{"formula": "alpha-quartz SiO2", "case": "rhenium-on-silicon substitution, charge 0, spin 1/2, about C2 symmetry, nucleus: O with 1 Si at 1.63 Å and 1 Re at 1.86 Å, 1.86 Å from the atom with the most spin, mean of 2 alike", "xc": "HSE", "isotropic ¹⁷O hyperfine coupling a [MHz]": 0.60, "axial ¹⁷O hyperfine coupling b (A∥ = a + 2b) [MHz]": -8.97, "quadrupole coupling eQVzz/h of ¹⁷O [MHz]": -3.83, "field-gradient asymmetry η": 0.59, "net spin on the atom (in its Voronoi cell) [electrons]": 0.053, "net p spin on the atom (in its PAW sphere) [electrons]": 0.026}